{"compound": "PtSi", "space_group": "Pnma", "system": "free-standing 0.45 nm diameter [100] nanowire, 6 atoms per repeat, as Pt3Si3", "method": "PBEsol on rescaled r2SCAN geometries", "remark": "partly reconstructed from the ideal cut", "broadened density of states at the Fermi level (EF in the band gap) [states/(eV atom)]": 0.0018}
{"compound": "non-crystalline CoSi", "system": "melt-quenched", "method": "r2SCAN on PBEsol geometries", "remark": "a learned potential made the glass", "g(EF) [states/(eV atom)]": 0.51, "energy above the P213 crystal [eV/atom]": 0.274}
{"compound": "iridium", "space_group": "No. 225", "system": "freestanding 0.77 nm (100) film, 4 atomic layers", "method": "r2SCAN", "Fermi-level DOS per atom [states/(eV atom)]": 1.46}
{"compound": "rhodium", "space_group": "No. 225", "system": "freestanding 3.04 nm (100) film, 16 atomic layers", "method": "RPBE on rescaled r2SCAN geometries", "Fermi-level DOS per atom [states/(eV atom)]": 1.49}
{"compound": "molybdenum", "space_group": "No. 229", "system": "freestanding 0.16 nm (100) film, 1 atomic layer", "method": "PBEsol on rescaled r2SCAN geometries", "remark": "the relaxation wasn't fully converged", "Fermi-level DOS per atom [states/(eV atom)]": 2.40}
{"compound": "PtAl", "space_group": "No. 198", "system": "freestanding NW (wire axis ∥ [110], D = 0.8 nm), 24 atoms per repeat, as Al12Pt12", "method": "PBEsol + non-self-consistent spin-orbit coupling on rescaled r2SCAN geometries", "Fermi-level DOS per atom [states/(eV atom)]": 0.519}
{"compound": "cobalt", "space_group": "No. 225", "system": "freestanding 0.8 nm (111) film, 4 atomic layers", "method": "PBEsol", "remark": "a lower magnetic state may have been missed", "Fermi-level DOS per atom [states/(eV atom)]": 0.678}
{"compound": "non-crystalline Co80Si20", "system": "melt-quenched, begun with parallel moments", "method": "PBEsol", "remark": "a learned potential made the glass", "g(EF) [states/(eV atom)]": 1.1}
{"compound": "molybdenum phosphide", "space_group": "No. 187", "system": "freestanding NW (wire axis ∥ [0001], D = 1.56 nm), 42 atoms per repeat, as Mo21P21", "method": "r2SCAN", "remark": "magnetic here, unlike the bulk, perhaps spuriously; functionals differ widely on its moments; its moments gain little, and may vanish with more k-points", "Fermi-level DOS per atom [states/(eV atom)]": 0.485}
{"compound": "non-crystalline Mo35Al65", "system": "melt-quenched", "method": "LDA on PBEsol geometries", "remark": "a learned potential made the glass", "g(EF) [states/(eV atom)]": 0.49}
{"compound": "CuAl", "space_group": "No. 12", "system": "random substitution of aluminum by copper, 3.0 per 100 lattice sites, or 6% of the Al sites", "method": "LDA on PBEsol geometries", "Fermi-level DOS per atom [states/(eV atom)]": 0.21}
{"compound": "molybdenum disilicide", "space_group": "No. 139", "system": "freestanding 1.81 nm (110) film, 8 atomic layers, with 5.6 O atoms/nm² adsorbed in an ordered layer on the top face", "method": "PBEsol on rescaled r2SCAN geometries", "density of states at the Fermi energy per conductor atom [states/(eV atom)]": 0.280}
{"compound": "hafnium nitride", "space_group": "No. 225", "system": "random substitution of hafnium by aluminum, 12.0 per 100 lattice sites, or 24% of the Hf sites", "method": "LDA on PBEsol geometries", "Fermi-level DOS per atom [states/(eV atom)]": 0.23}
{"compound": "tantalum", "space_group": "No. 229", "system": "freestanding NW (wire axis ∥ [111], D = 0.57 nm), 4 atoms per repeat", "method": "r2SCAN", "remark": "partly reconstructed from the ideal cut; magnetic here, unlike the bulk, perhaps spuriously", "Fermi-level DOS per atom [states/(eV atom)]": 0.671}
{"compound": "NiAl", "space_group": "Pm-3m", "system": "free-standing 0.72 nm thick (100) film, 5 atomic layers, both faces Al-terminated, with 6.1 N atoms/nm² adsorbed in an ordered layer on the top face", "method": "PBEsol on rescaled r2SCAN geometries", "density of states at the Fermi energy per conductor atom [states/(eV atom)]": 0.599}
{"compound": "RuAl", "space_group": "Pm-3m", "system": "free-standing 0.78 nm thick (111) film, 9 atomic layers, both faces Al-terminated, with 6.5 H atoms/nm² adsorbed in an ordered layer on the top face", "method": "r2SCAN", "density of states at the Fermi energy per conductor atom [states/(eV atom)]": 0.498}
{"compound": "niobium disilicide", "space_group": "No. 180", "system": "random substitution of silicon by niobium, 5.8 per 100 lattice sites, or 9% of the Si sites", "method": "LDA on PBEsol geometries", "Fermi-level DOS per atom [states/(eV atom)]": 0.41}
{"compound": "IrAl", "space_group": "No. 221", "system": "randomly distributed N interstitials, 2.8 per 100 lattice sites, begun on the site that a DFT search chose", "method": "LDA on PBEsol geometries", "remark": "the interstitials may not be on their most stable site; many interstitials left their starting site", "Fermi-level DOS per atom [states/(eV atom)]": 0.20}
{"compound": "W", "space_group": "Im-3m", "system": "free-standing 0.67 nm thick (110) film, 3 atomic layers", "method": "r2SCAN", "Fermi-level DOS per atom [states/(eV atom)]": 0.750}
{"compound": "NiSi", "space_group": "Pnma", "system": "randomly placed interstitial C atoms, 3.1 per 100 lattice sites, begun on the site that a learned potential chose", "method": "PBEsol", "remark": "the interstitials may not be on their most stable site; many defects may have changed form on relaxing", "Fermi-level DOS per atom [states/(eV atom)]": 0.30}
{"compound": "zirconium trialuminide", "space_group": "No. 139", "system": "randomly distributed O interstitials, D023 structure, 2.9 per 100 lattice sites", "method": "LDA on PBEsol geometries", "Fermi-level DOS per atom [states/(eV atom)]": 0.29}
{"compound": "Al2Lu", "space_group": "No. 227", "system": "random substitution of lutetium by aluminum, 5.9 per 100 lattice sites, or 18% of the Lu sites", "method": "LDA on PBEsol geometries", "Fermi-level DOS per atom [states/(eV atom)]": 0.56}
{"compound": "tantalum nitride", "space_group": "No. 225", "system": "random substitution of nitrogen by carbon, 12.0 per 100 lattice sites, or 24% of the N sites", "method": "r2SCAN on PBEsol geometries", "remark": "the perfect host distorts too", "Fermi-level DOS per atom [states/(eV atom)]": 0.30}
{"compound": "amorphous Ta45Al30C25", "system": "melt-quenched", "method": "PBEsol", "remark": "some light atoms bonded to each other; a learned potential made the glass", "g(EF) [states/(eV atom)]": 0.42}
{"compound": "Al4Ca", "space_group": "No. 139", "system": "Ca lattice sites left vacant at random, 6.0 per 100 lattice sites, or 30% of the Ca sites", "method": "r2SCAN on PBEsol geometries", "remark": "a cell changed shape, which a film might not allow", "Fermi-level DOS per atom [states/(eV atom)]": 0.25}
{"compound": "iridium monosilicide", "space_group": "No. 62", "system": "freestanding NW (wire axis ∥ [010], D = 0.74 nm), 10 atoms per repeat, as Ir5Si5", "method": "PBEsol on rescaled r2SCAN geometries", "remark": "functionals differ widely on its moments; its moments gain little, and may vanish with more k-points", "Fermi-level DOS per atom [states/(eV atom)]": 0.553}
{"compound": "rhodium aluminide", "space_group": "No. 221", "system": "freestanding NW (wire axis ∥ [111], D = 1.33 nm), 54 atoms per repeat, as Al27Rh27", "method": "RPBE on rescaled r2SCAN geometries", "Fermi-level DOS per atom [states/(eV atom)]": 0.541}
{"compound": "Ru2Al3", "space_group": "No. 139", "system": "randomly distributed O interstitials, 12.0 per 100 lattice sites", "method": "LDA on PBEsol geometries", "remark": "a cell changed shape, which a film might not allow", "Fermi-level DOS per atom [states/(eV atom)]": 0.31}
{"compound": "ruthenium monosilicide", "space_group": "No. 221", "system": "random substitution of ruthenium by silicon, 11.8 per 100 lattice sites, or 24% of the Ru sites", "method": "PBEsol", "remark": "the lattice partly rebuilt itself on relaxing; a cell changed shape, which a film might not allow; not fully relaxed", "Fermi-level DOS per atom [states/(eV atom)]": 0.28}
{"compound": "TiN", "space_group": "Fm-3m", "system": "randomly placed Si atoms on Ti sites, 12.0 per 100 lattice sites, or 24% of the Ti sites", "method": "r2SCAN on PBEsol geometries", "Fermi-level DOS per atom [states/(eV atom)]": 0.35}
{"compound": "cobalt aluminide", "space_group": "No. 221", "system": "freestanding 0.2 nm (110) film, 1 atomic layer", "method": "PBEsol", "Fermi-level DOS per atom [states/(eV atom)]": 1.60}
{"compound": "rhodium silicide", "space_group": "No. 198", "system": "freestanding NW (wire axis ∥ [110], D = 0.44 nm), 8 atoms per repeat, as Rh4Si4", "method": "RPBE on rescaled r2SCAN geometries", "remark": "partly reconstructed from the ideal cut", "Fermi-level DOS per atom [states/(eV atom)]": 0.913}